DFT results

Compound & Symmetry & Method & Remark & Heat of formation [eV atom⁻¹] & expt. \\
\hline
rock-salt CrN & Fm-3m & DFT-PBEsol & not the ground state & -0.5 & formation enthalpy = -29.8 kcal/mol (298 K) \\
PdNiGeSi & Pm, No. 6 & DFT-PBEsol & - & -0.5 & - \\